DFT results

## RuMg (space group P4/mmm)
PBEsol results
remark: doubtful: the cell is unstable against strain in DFT
elastic stiffness constant C11: 160.8 GPa
elastic stiffness constant C12: 180.2 GPa
elastic stiffness constant C13: 96.66 GPa
elastic stiffness constant C33: 211.1 GPa
elastic stiffness constant C44: 67.47 GPa

## HgSb₃ (space group Pm3̄m)
PET-OMAD-S (machine-learned potential) results
remark: doubtful: the cell is unstable against strain in DFT
elastic stiffness constant C11: 52.51 GPa
elastic stiffness constant C12: 61.42 GPa
elastic stiffness constant C44: -0.11 GPa

## Cu₂PbGeSe₄ (space group I4̄)
PET-OMat-S (machine-learned potential) results
elastic stiffness constant C11: 57.15 GPa
elastic stiffness constant C12: 41.96 GPa
elastic stiffness constant C13: 42.72 GPa
elastic stiffness constant C33: 60.45 GPa
elastic stiffness constant C44: -12.35 GPa

## Li₂CuAs (space group Fm3̄m)
PW91 results
remark: doubtful: the cell is unstable against strain in DFT
elastic stiffness constant C11: 36.14 GPa
elastic stiffness constant C12: 61.84 GPa
elastic stiffness constant C44: 59.43 GPa

## Cd2AgIn (space group F-43m)
PET-OMat-S (machine-learned potential) results
remark: doubtful: the cell is unstable against strain in DFT
elastic stiffness constant C11: 21.15 GPa
elastic stiffness constant C12: 43.94 GPa
elastic stiffness constant C44: 2.41 GPa

## InScO3 (space group P3m1)
SevenNet-0 (machine-learned potential) results
elastic stiffness constant C11: 226.2 GPa
elastic stiffness constant C12: 139.6 GPa
elastic stiffness constant C13: 70.69 GPa
elastic stiffness constant C33: 162.6 GPa
elastic stiffness constant C44: 46.26 GPa

## K₃As₅O₉ (space group P31m)
SevenNet-l3i5 (machine-learned potential) results
elastic stiffness constant C11: 24.61 GPa
elastic stiffness constant C12: 13.68 GPa
elastic stiffness constant C13: 4.31 GPa
elastic stiffness constant C33: 28.37 GPa
elastic stiffness constant C44: -0.04 GPa

## Pb₂HfTiO₆ (space group R3m)
SevenNet-l3i5 (machine-learned potential) results
elastic stiffness constant C11: 207.9 GPa
elastic stiffness constant C12: 105.7 GPa
elastic stiffness constant C13: 66.47 GPa
elastic stiffness constant C33: 183.8 GPa
elastic stiffness constant C44: -36.26 GPa

## mercuric sulfate (space group F4̄3m)
SevenNet-0 (machine-learned potential) results
elastic stiffness constant C11: 28.09 GPa
elastic stiffness constant C12: 29.65 GPa
elastic stiffness constant C44: -5.22 GPa

## fluorite HfH2 (space group Fm-3m)
PBEsol results
remark: doubtful: the cell is unstable against strain in DFT
elastic stiffness constant C11: 95.60 GPa
elastic stiffness constant C12: 190.6 GPa
elastic stiffness constant C44: -47.20 GPa

## TbCdAs (space group P6̄m2)
MACE-MPA-0 (machine-learned potential) results
elastic stiffness constant C11: 86.78 GPa
elastic stiffness constant C12: 102.3 GPa
elastic stiffness constant C13: 41.00 GPa
elastic stiffness constant C33: 110.0 GPa
elastic stiffness constant C44: 37.41 GPa

## WAl (space group P4/mmm), fixed TiAl cell
PET-OMat-S (machine-learned potential) results
elastic stiffness constant C11: 214.6 GPa
elastic stiffness constant C12: 97.30 GPa
elastic stiffness constant C13: 130.3 GPa
elastic stiffness constant C33: 180.5 GPa
elastic stiffness constant C44: 63.20 GPa

## KTi₂CP (space group P4mm)
PET-OMAD-S (machine-learned potential) results
elastic stiffness constant C11: 108.9 GPa
elastic stiffness constant C12: 68.91 GPa
elastic stiffness constant C13: 18.54 GPa
elastic stiffness constant C33: 58.73 GPa
elastic stiffness constant C44: -0.26 GPa

## Au₃CdPb (space group P3m1)
PET-OMAD-S (machine-learned potential) results
elastic stiffness constant C11: 99.25 GPa
elastic stiffness constant C12: 98.05 GPa
elastic stiffness constant C13: 68.09 GPa
elastic stiffness constant C33: 105.6 GPa
elastic stiffness constant C44: 17.59 GPa

## cesium dibromochloride (space group P4/mmm)
PET-MAD-S 1.6 (machine-learned potential) results
elastic stiffness constant C11: 15.85 GPa
elastic stiffness constant C12: 8.46 GPa
elastic stiffness constant C13: 1.87 GPa
elastic stiffness constant C33: 46.40 GPa
elastic stiffness constant C44: -1.06 GPa

## CsCl-type TiRh
MACE-MPA-0 (machine-learned potential) results
remark: doubtful: the cell is unstable against strain in DFT
elastic stiffness constant C11: 137.9 GPa
elastic stiffness constant C12: 170.3 GPa
elastic stiffness constant C44: 46.41 GPa

## AuSn3 (space group Pm-3m)
PET-OMAD-S (machine-learned potential) results
elastic stiffness constant C11: 60.64 GPa
elastic stiffness constant C12: 64.50 GPa
elastic stiffness constant C44: 12.52 GPa

## delta-titanium hydride
PBEsol results
remark: doubtful: the cell is unstable against strain in DFT
elastic stiffness constant C11: 127.4 GPa
elastic stiffness constant C12: 163.4 GPa
elastic stiffness constant C44: -14.99 GPa

## sodium bismuth titanate (space group P4mm)
LDA results
elastic stiffness constant C11: 273.8 GPa
elastic stiffness constant C12: 85.31 GPa
elastic stiffness constant C13: 90.66 GPa
elastic stiffness constant C33: 106.4 GPa
elastic stiffness constant C44: 9.46 GPa

## Fe5Pt3 (space group Im-3m)
MACE-MPA-0 (machine-learned potential) results
elastic stiffness constant C11: 189.8 GPa
elastic stiffness constant C12: 229.3 GPa
elastic stiffness constant C44: 125.8 GPa

## PdAg₄Cd₂In (space group R3̄m)
MACE-MPA-0 (machine-learned potential) results
elastic stiffness constant C11: 120.3 GPa
elastic stiffness constant C12: 66.47 GPa
elastic stiffness constant C13: 46.21 GPa
elastic stiffness constant C33: 124.5 GPa
elastic stiffness constant C44: 14.27 GPa

## HgTiNSb (space group P3m1)
PET-MAD-S 1.6 (machine-learned potential) results
remark: doubtful: it relaxed to a cell whose proportions differ from the given one's by over 8%
elastic stiffness constant C11: 49.09 GPa
elastic stiffness constant C12: 27.30 GPa
elastic stiffness constant C13: 44.76 GPa
elastic stiffness constant C33: 78.89 GPa
elastic stiffness constant C44: -5.77 GPa

## lanthanum lutetium oxide (space group P3m1)
SevenNet-l3i5+D3(BJ) (machine-learned potential) results
remark: doubtful: the cell is unstable against strain in DFT
elastic stiffness constant C11: 201.7 GPa
elastic stiffness constant C12: 150.4 GPa
elastic stiffness constant C13: 84.68 GPa
elastic stiffness constant C33: 150.2 GPa
elastic stiffness constant C44: 64.18 GPa

## LiBiO₂ (space group P4mm)
PBE+D3(BJ) results
remark: doubtful: the cell is unstable against strain in DFT
elastic stiffness constant C11: 115.8 GPa
elastic stiffness constant C12: 126.6 GPa
elastic stiffness constant C13: 13.68 GPa
elastic stiffness constant C33: 53.19 GPa
elastic stiffness constant C44: 7.51 GPa